First-principles data

formula	space group	functional	B_0 [GPa]
B2 TiCu	Pm-3m	PET-OMat-S (machine-learned potential)	123